Calculated properties

Crystal & Symmetry & Theory & Atomic volume [Å3/atom] \\
\hline
K$_2$Sr$_4$Ti$_5$O$_{14}$Cl$_2$ & No. 42 & r²SCAN+rVV10 & 13.4 \\
Ba$_3$GeNb$_{32}$O$_{56}$ & No. 6 & r2SCAN & 12.5 \\